First-principles data

Zn2SnO4 (P4122) with 6.25% of the Zn sites occupied by Ga (1.5×10²¹ cm⁻³), r2SCAN cell dimensions of the dopant-free crystal, periodic neutral dopants on 6-coordinate sites with O ligands, local point group 2, spin-orbit effects excluded | LAK on r2SCAN geometries (remark: the same calculation in HSE06 missed its lab check; another form is close in energy, and other methods may prefer it) | c-axis optical effective mass of the undoped host at the same electron density in the rigid-band approximation 0.460 m₀ | optical mass tensor component normal to c for undoped host bands rigidly filled to the same electron density 0.470 m₀